Computed values

Calculations on IrAl8 [I4/mmm] with r2SCAN yield a volume per atom of 15.2 Å3/atom. With r2SCAN, we obtain for MnPd5Sb [P4/mmm] a lowest Γ-point phonon frequency excluding acoustic modes (imaginary reported as negative) of 95.21 cm-1. Calculations on TiNbNi2Zn2 [P-3m1] ((0001) in-plane biaxial strain of -1.5%) with PBEsol yield a density of states within about 0.2 eV of the Fermi energy of 0.453 states/eV per atom, a ΔE vs. the undeformed cell of 7.968 meV/atom and an average in-plane normal stress (+ tensile, − compressive) of -6.032 GPa. Calculations on Pd2Si5GeP4 [P1] with r2SCAN (remark: doubtful: the gap is so narrow that the bands may be crossed or inverted) yield a calculated smallest direct gap of 0.952 eV.